DFT results

A pair made of a Si-on-C antisite defect and a Ti dopant on a Si site (SiC–TiSi) in 4H-silicon carbide (4H polytype, charge +3, spin 1/2, on the quasi-cubic site of C and the quasi-cubic site of Si, about Cs symmetry, nucleus: Si with 3 C at 1.78 to 1.88 Å and 1 Ti at 2.25 Å, 2.25 Å from the atom with the most spin) was studied in r²SCAN on HSE06 geometries (remark: the ground state is unsure; the isotropic part lacks core polarization), where its isotropic ²⁹Si hyperfine coupling a equals 22.3 MHz and its axial ²⁹Si hyperfine coupling b (A∥ = a + 2b) equals 3.79 MHz.
Within DD-PBE0 on HSE06 geometries, In on Si's site next to interstitial Co in diamond cubic Si (space group Fd-3m) (charge 0, spin 1, about C3v symmetry, nucleus: Si with 4 Si at 2.35 to 2.36 Å, 4.52 Å from the atom with the most spin, mean of 3 alike) (remark: the isotropic part lacks core polarization) is found to have an isotropic ²⁹Si hyperfine coupling a of -4.09 MHz and an axial ²⁹Si hyperfine coupling b (A∥ = a + 2b) of -0.60 MHz.
Within r²SCAN on HSE06 geometries, Hf on Si's site next to Mg on Si's site in alpha-quartz SiO2 (space group P3221) (charge -1, spin 1/2, about C1 symmetry, nucleus: Si with 4 O at 1.58 to 1.62 Å, 4.99 Å from the atom with the most spin) (remark: HSE06, which gave the structure, may spread the hole too far; the isotropic part lacks core polarization) is found to have an isotropic ²⁹Si hyperfine coupling a of -0.62 MHz and an axial ²⁹Si hyperfine coupling b (A∥ = a + 2b) of -0.25 MHz.
Interstitial Ag in β-Si3N4 (space group P63/m) (charge 0, spin 1/2, about C3h symmetry, nucleus: Si with 4 N at 1.73 to 1.74 Å, 6.05 Å from the atom with the most spin, mean of 6 alike) was studied in PBEsol on HSE06 geometries (remark: the isotropic part lacks core polarization), where its isotropic ²⁹Si hyperfine coupling a equals -3.30 MHz and its axial ²⁹Si hyperfine coupling b (A∥ = a + 2b) equals -0.05 MHz.
Si on Al's site next to Zn on Al's site in α-Al2O3 (space group R-3c) (charge -1, spin 1/2, about C1 symmetry, nucleus: Si with 3 O at 1.68 to 1.74 Å, part of the defect and with the most spin) was studied in HSE06 (remark: this charge is never the stable one; the isotropic part lacks core polarization), where its isotropic ²⁹Si hyperfine coupling a equals -2510 MHz and its axial ²⁹Si hyperfine coupling b (A∥ = a + 2b) equals -46.9 MHz.
Within HSE06, a pair made of a B dopant on a Si site and a N-on-O antisite defect (BSi–NO) in sinoite (disilicon dinitride oxide) (charge +1, spin 1/2, about C1 symmetry, nucleus: Si with 1 O at 1.60 Å and 3 N at 1.69 to 1.83 Å, 2.74 Å from the atom with the most spin) (remark: the isotropic part lacks core polarization) is found to have an isotropic ²⁹Si hyperfine coupling a of -31.5 MHz and an axial ²⁹Si hyperfine coupling b (A∥ = a + 2b) of -3.45 MHz.
A pair made of a La dopant on a Hf site and an O vacancy defect (LaHf–VO) in hafnon (hafnium silicate) (charge +2, spin 1/2, about C1 symmetry, nucleus: Si with 4 O at 1.61 to 1.65 Å, 2.88 Å from the atom with the most spin) was studied in r²SCAN on HSE06 geometries (remark: the defect's images may have set the spin's place; the isotropic part lacks core polarization), where its isotropic ²⁹Si hyperfine coupling a equals 12.4 MHz and its axial ²⁹Si hyperfine coupling b (A∥ = a + 2b) equals -0.48 MHz.
The Si–vacancy pair (SiC–VC) in carbon (C) (space group Fd-3m) (charge +1, spin 1/2, about C2h symmetry, nucleus: Si with 6 C at 1.98 to 2.00 Å, part of the defect, 1.98 Å from the atom with the most spin) was studied in r²SCAN on HSE06 geometries (remark: the isotropic part lacks core polarization), where its isotropic ²⁹Si hyperfine coupling a equals 81.4 MHz and its axial ²⁹Si hyperfine coupling b (A∥ = a + 2b) equals 1.71 MHz.
A pair made of a Si dopant on a Hf site and an interstitial H atom (Si<sub>Hf</sub>–H<sub>i</sub>) in ordered Hf<sub>0.5</sub>Zr<sub>0.5</sub>O<sub>2</sub> (space group Pc) (polar orthorhombic phase, Hf and Zr in alternate (001) planes, charge 0, spin 1/2, about C1 symmetry, nucleus: Si with 3 O at 1.64 to 1.66 Å, part of the defect and with the most spin) was studied in r²SCAN on HSE06 geometries (remark: this charge is never the stable one; the isotropic part lacks core polarization), where its isotropic ²⁹Si hyperfine coupling a equals -1080 MHz and its axial ²⁹Si hyperfine coupling b (A∥ = a + 2b) equals -55.4 MHz.
Within r²SCAN on HSE06 geometries, Y on Zr's site in ZrSiO4 (space group I41/amd) (charge +1, spin 1, about C1 symmetry, nucleus: Si with 4 O at 1.60 to 1.66 Å, 3.54 Å from the atom with the most spin) (remark: the isotropic part lacks core polarization) is found to have an isotropic ²⁹Si hyperfine coupling a of 11.3 MHz and an axial ²⁹Si hyperfine coupling b (A∥ = a + 2b) of -0.38 MHz.
Within r²SCAN on HSE06 geometries, a Cd dopant on a Si site (CdSi) in zincblende Si<sub>0.5</sub>Ge<sub>0.5</sub> (an ordered alloy, charge 0, spin 1, about C3v symmetry, nucleus: Si with 4 Ge at 2.38 to 2.41 Å, 2.38 Å from the atom with the most spin, mean of 6 alike) (remark: the ground state is unsure; probably depends on the cell's size; the isotropic part lacks core polarization) is found to have an isotropic ²⁹Si hyperfine coupling a of -2.67 MHz and an axial ²⁹Si hyperfine coupling b (A∥ = a + 2b) of -1.81 MHz.
A pair made of a Si dopant on a Zr site and a Si dopant on a Zr site (SiZr–SiZr) in monoclinic zirconia (space group P2<sub>1</sub>/c) (charge -1, spin 1/2, about C1 symmetry, nucleus: Si with 6 O at 1.78 to 1.87 Å, part of the defect, 3.31 Å from the atom with the most spin) was studied in r²SCAN on HSE06 geometries (remark: this charge is never the stable one; the isotropic part lacks core polarization), where its isotropic ²⁹Si hyperfine coupling a equals -88.8 MHz and its axial ²⁹Si hyperfine coupling b (A∥ = a + 2b) equals -1.45 MHz.
A pair made of a Si dopant on an Y site and a Si dopant on an Y site (SiY–SiY) in C-type yttrium oxide (charge +1, spin 1/2, on the Y site with 6 O at a mean 2.28 Å and the Y site with 6 O at a mean 2.28 Å, about C1 symmetry, nucleus: Si with 4 O at 1.66 to 1.69 Å, part of the defect, 3.78 Å from the atom with the most spin) was studied in PBEsol on HSE06 geometries (remark: this charge is never the stable one; the isotropic part lacks core polarization), where its isotropic ²⁹Si hyperfine coupling a equals -27.9 MHz and its axial ²⁹Si hyperfine coupling b (A∥ = a + 2b) equals -0.60 MHz.